DFT results

crystal & case & theory & Ti(central)–O(leaving) bond length [angstrom] & magnitude of the unstable-mode frequency [cm-1] \\
\hline
the third transition state in the aqueous cleavage of the Ti-O bond of Ti(OH)3-OTi(OH)3 (a cluster model of TiO2) by H2O2 (keeping its O-O bond) & 3 further explicit waters, etchant at 1 mol/L, a path on which the metal first binds the new group; at this point: H transfer & B3LYP-D4/C-PCM & 1.796 & 744 \\